crystal & symmetry & theory & result \\
\hline
CsLa2CuSe4 & #63 & r2SCAN+rVV10 & closest Cu–Se contact distance 2.46 angstrom; closest La–Se contact distance 2.92 angstrom; closest Cs–Se contact distance 3.51 angstrom \\
β-Nb2C & - & r2SCAN & closest Nb–C contact distance 2.19 angstrom \\
Ba5Y2Al2ZrO13 & #194 & r2SCAN & closest Al–O contact distance 1.72 angstrom; closest Zr–O contact distance 2.09 angstrom; closest Y–O contact distance 2.23 angstrom; closest Ba–O contact distance 2.75 angstrom \\
Mg2GaVN4 & #31 & r2SCAN & closest V–N contact distance 1.78 angstrom; closest Ga–N contact distance 1.93 angstrom; closest Mg–N contact distance 2.05 angstrom \\
BaGa(BO3)F2 & P63/m & r2SCAN & closest B–O contact distance 1.37 angstrom; closest Ga–O contact distance 1.86 angstrom; closest Ga–F contact distance 1.96 angstrom; closest Ba–F contact distance 2.86 angstrom \\
ZnMn(SeO4)2 & #119 & r2SCAN+U & closest Se–O contact distance 1.65 angstrom; closest Zn–O contact distance 2.20 angstrom; closest Mn–O contact distance 2.21 angstrom \\
BaTi6O12 & #12 & r2SCAN+U & closest Ti–O contact distance 1.91 angstrom; closest Ba–O contact distance 2.80 angstrom \\
pyrite-type ZnS2 & - & r2SCAN & distance between nearest sulfur atoms 2.07 angstrom; closest Zn–S contact distance 2.52 angstrom \\
K3AcBi2S6 & #12 & r2SCAN+rVV10 & closest Bi–S contact distance 2.86 angstrom; closest Ac–S contact distance 2.97 angstrom; closest K–S contact distance 3.13 angstrom \\
CdSnAsP & R3m & r2SCAN+rVV10 & closest Sn–P contact distance 2.45 angstrom; closest Cd–P contact distance 2.51 angstrom; closest Sn–As contact distance 2.69 angstrom \\
Sr3TiRuO7 & #107 & r2SCAN & closest Ru–O contact distance 1.95 angstrom; closest Ti–O contact distance 1.95 angstrom; closest Sr–O contact distance 2.44 angstrom \\
Ba2P2TeO9 & #2 & r2SCAN & closest P–O contact distance 1.51 angstrom; closest Te–O contact distance 1.92 angstrom; closest Ba–O contact distance 2.67 angstrom \\
Li3Ba2NbN4 & C2/c & r2SCAN & closest Nb–N contact distance 1.95 angstrom; closest Li–N contact distance 1.99 angstrom; closest Ba–N contact distance 2.78 angstrom \\
jokokuite (MnSO4·5H2O) & - & r2SCAN+U+rVV10 & closest H–O contact distance 0.97 angstrom; closest S–O contact distance 1.47 angstrom; closest Mn–O contact distance 2.13 angstrom \\
Ca4Ta2O9 & #165 & r2SCAN & closest Ta–O contact distance 1.91 angstrom; closest Ca–O contact distance 2.26 angstrom \\
AgAlCr4Se8 & F-43m & r2SCAN & closest Al–Se contact distance 2.44 angstrom; closest Cr–Se contact distance 2.48 angstrom; closest Ag–Se contact distance 2.55 angstrom \\
AlPSe2S2 & #16 & r2SCAN+rVV10 & closest P–S contact distance 2.06 angstrom; closest P–Se contact distance 2.22 angstrom; closest Al–S contact distance 2.25 angstrom; closest Al–Se contact distance 2.38 angstrom \\
Sr4CaSe5 & I4/mmm & r2SCAN+rVV10 & closest Ca–Se contact distance 3.00 angstrom; closest Sr–Se contact distance 3.04 angstrom \\
Zn2GeSiAs4 & #121 & r2SCAN & closest Si–As contact distance 2.39 angstrom; closest Zn–As contact distance 2.42 angstrom; closest Ge–As contact distance 2.47 angstrom \\
La2ReO5 & I4/m & r2SCAN & closest Re–O contact distance 1.92 angstrom; closest La–O contact distance 2.41 angstrom \\
K2Mn3V2O8(OH)2 & C2/m & r2SCAN+U & closest O–H contact distance 0.97 angstrom; closest V–O contact distance 1.68 angstrom; closest Mn–O contact distance 2.10 angstrom; closest K–O contact distance 2.70 angstrom \\
CuBS2 & #4 & r2SCAN & closest B–S contact distance 1.79 angstrom; closest Cu–S contact distance 2.25 angstrom \\
Cu3VTeS3 & #160 & r2SCAN & closest V–S contact distance 2.20 angstrom; closest Cu–S contact distance 2.27 angstrom; closest V–Te contact distance 2.55 angstrom \\
Ba4La2RuSbO12 & #12 & r2SCAN & closest Ru–O contact distance 1.96 angstrom; closest Sb–O contact distance 1.99 angstrom; closest La–O contact distance 2.35 angstrom; closest Ba–O contact distance 2.74 angstrom \\